With r²SCAN, we obtain for an extra W atom in OSG (SiCOH) with a CH3:Si ratio of 1:3 (charge +1 e, most stable site in each amorphous cell, cell-averaged) (remark: the glass is a bond-switching model) a Bader charge of W of 1.61 e and a net spin moment of 2.3 μB.